Calculated properties

* ruthenium metal (P6$_{3}$/mmc, no. 194), [0001] tensile test at a constant confining pressure of 8 GPa, other stresses relaxed, stress and strain measured from the hydrostatically compressed state: RPBE (remark: past the first instability in r2SCAN) true tensile stress at 10% strain 43.2 GPa, true tensile stress at 12.5% strain 48.9 GPa, true tensile stress at 15% strain 52.0 GPa, true tensile stress at 17.5% strain 52.8 GPa, true tensile stress at 20% strain 52.6 GPa, true tensile stress at 22.5% strain 52.0 GPa